Calculated properties

1. (0001) face of beta-Si3N4 bearing 6.0 NH2 and 6.0 NH species per square nanometre, surface N atom (bonded to H and Si, and to Si of the adsorbate; donating an H bond to N; level with the adsorbate-free surface's top heavy atom) beside the adsorbed product of the step N-SiH2(NEt2)* + NH2 → N-SiH(NH2)(NEt2)* + H (earlier: SiH2(NEt2)2 binds at N-H and loses NEt2 as HNEt2), coverage 0.67 per nm²: r2SCAN on r2SCAN+rVV10 geometries (remark: the product may have lower forms) ground-state q_Bader(N) -2.01 e, net Bader charge of the core-ionized nitrogen atom, core-hole charge included -1.59 e
2. bixbyite Y2O3, Zr dopant on an Y site neighboring a Hf dopant on an Y site, charge +1, spin 1/2, on the Y site with 6 O at a mean 2.28 Å and the Y site with 6 O at a mean 2.28 Å, about C1 symmetry, nucleus: O with 4 Y at 2.23 to 2.30 Å, 4.45 Å from the atom with the most spin: HSE06 hybrid DFT ¹⁷O isotropic hyperfine coupling constant -10.9 MHz, ¹⁷O dipolar hyperfine coupling T (A∥ = a_iso + 2T) -3.11 MHz, e²qQ/h for ¹⁷O -0.75 MHz, η_EFG 0.85, Voronoi spin population of the atom 0.054 electrons, Ns↑ − Ns↓ in the atom's PAW sphere 0.001 electrons
3. layered hexagonal (held flat) AlN with Mg on 25% of the cation sites and Zr on 25% of the cation sites, with the dopants confined to every second basal plane, stress-free, Al24Mg12Zr12N48 cell: HSE06 on r2SCAN+rVV10 geometries (remark: not checked against measurements) E_VBM − E_VBM(wurtzite), aligned at the anions -0.20 eV, conduction-band offset relative to the wurtzite phase, aligned at the anions 0.35 eV
4. amorphous In-Ga-Zn-O (In:Ga:Zn = 2:1:3), O atom (bonded to 3 In and 1 Zn at 2.01 to 2.26 Å), defect-free, quenched sample 3: LAK on r2SCAN geometries (remark: such values missed their lab check; a learned potential made the glass) ¹⁷O QCC (C_Q) 2.08 MHz
5. the aqueous equilibrium [Fe(H2O)6]³⁺ + C4H2O4²⁻ ⇌ [Fe(C4H2O4)(H2O)4]⁺ + 2 H2O, ligand, in any protonation state: maleate: r2SCAN-D4/SMD//B3LYP-D4 with no outer waters (remark: the same calculation in ωB97M-V/SMD missed its lab check; the method's mean absolute error on like measurements is 10.1 log units) log10 of the complex formation constant at 25 °C 26.5
6. amorphous GaZnO_x (Ga/Zn = 1/5), Zn atom (bonded to 3 O and 1 H; to 4 O without the defect; 1.88 Å from the defect) at an O vacancy holding two H (charge 0; as two H on metals; the missing O was bonded to 1 Ga and 3 Zn; nearest metals Zn at 1.6 Å, Ga at 2.0 Å, Zn at 2.2 Å, Zn at 2.3 Å and Ga at 3.3 Å): HSE06 on r2SCAN geometries (remark: such values missed their lab check; a learned potential made the glass) zinc-67 quadrupolar coupling C_Q 27.0 MHz
7. O dangling bond (backed by three Hf) with Cl in place of the O near the interface of amorphous HfO2 on monolayer WS2, 1.5 Å into the amorphous HfO2 from interface 2: HSE06+D3(BJ) (remark: one site in one model; shallow levels aren't counted) stable charge state q for all Fermi levels in the gap of the WS2 monolayer 0.00 e
8. amorphous-phase SrTiO3, reaction Ti-O + HF → Ti-F + H-O of one molecule with one Ti-O bond, at one 1.8 Å bond picked as typical, with the attacked Ti bonded to 4 O, and the leaving O to 1 Ti and 3 Sr at angles of 109°, 114° and 124° to the bond: r2SCAN+rVV10 (remark: a learned potential made the glass; other bonds change too; the molecule falls apart with no barrier; the attacked bond doesn't fully break) ZPE correction to the reaction energy (from the gas-phase molecule and pristine glass) 0.12 eV
9. reactant complex of the gas-phase protolysis WH2Cp2 + HBr → WH2CpBr + CpH, singlet: PW6B95-D3(BJ)//ωB97X-D3(BJ) (remark: not checked against measurements) ΔH(298 K) relative to separated reactants -34.9 kJ/mol
10. zinc-blende InP in #216, C dopant on a P site neighboring a C dopant on a P site, charge +2, atom: C with 1 C at 1.26 Å and 1 In at 2.32 Å, part of the defect: PBEsol ΔSCF on r2SCAN geometries (remark: such values missed their lab check; one k-point can split like atoms by about 0.3 eV) C 1s binding energy minus that of carbon substituting for phosphorus in charge state -1 1.94 eV
11. second intermediate (Int2) for HF2⁻ attack on WO2(OH)-OWO2OH (a cluster representing WO3) leading to W–O bond rupture in water, 6 further explicit waters, etchant at 1 mol/L, a path on which the metal first binds the new group; at this point: with the bond whole and a new group other than water on the metal: ωB97M-V/SMD//B3LYP-D4 Wiberg index of the scissile W–O bond to the leaving group 0.79, IAO charge on the central W atom 2.13 e, leaving-oxygen IAO charge -0.82 e
12. amorphous Ta2O5 with 4.7 OH/nm², reaction O-H* + O-Ti(OiPr)3* → (O)2Ti(OiPr)2* + iPrOH (later ligand exchange; following O-H* + Ti(OiPr)4 → O-Ti(OiPr)3* + iPrOH; the grafted Ti is bonded to two O and one OH of the surface), 1.27 nm² cell: rev-vdW-DF2//r2SCAN+rVV10 (remark: r2SCAN+rVV10 missed its lab check on barriers; one patch of a glass that a learned potential made) energy barrier measured from the start of the path 0.16 eV, reverse reaction barrier relative to the adsorbed product state 0.12 eV
13. nitrogen substituting for oxygen together with added hydrogen near the amorphous HfO2/amorphous In2O3 interface, 0.6 Å into the amorphous In2O3 from interface 1: HISS (remark: one site in one model; a metastable level in HSE06; the glass itself may hold the carrier; the passivant doesn't stay bonded at the defect; includes a wider rearrangement of the stack; the same calculation in HSE06 missed its lab check) thermodynamic charge-state transition energy (+3/+2) measured from the valence band top of amorphous In2O3 2.31 eV
14. SiHCl3* on CsCl-structured RuSi(110), Ru/Si-terminated, precovered with 12.3 O nm⁻², 0.97 nm² cell: rev-vdW-DF2 (remark: the surface itself rearranges; the layer rearranges into a lower form than its reference; the layer has a lower arrangement that the search missed; the search may have missed a lower arrangement of the layer; may include a further rebuilding of the surface) q_Bader(ads) 0.01 e, ΔWF on adsorption 0.13 eV, maximum harmonic vibrational wavenumber of the adsorbate 2244 1/cm
15. NiSi2 in Fm-3m, Li migration by the vacancy mechanism, on Si's site, paired with a vacancy of Si: optB86b-vdW on r2SCAN geometries (remark: not checked against measurements; an upper bound; activation energies built on it missed their lab check) migration energy for three-dimensional diffusion 1.24 eV, maximum saddle-point energy of the dopant-moving jumps, with the lowest dopant–vacancy pair as zero 0.68 eV
16. NH3* on F-precovered Mo(321), 10.8 F nm⁻², 1.11 nm² cell: r2SCAN+rVV10//rev-vdW-DF2 (remark: the same calculation in rev-vdW-DF2 missed its lab check on clean surfaces) adsorption energy E_ads (negative = bound) -0.87 eV, shift in adsorption energy vs. the clean surface (positive if weaker) 0.42 eV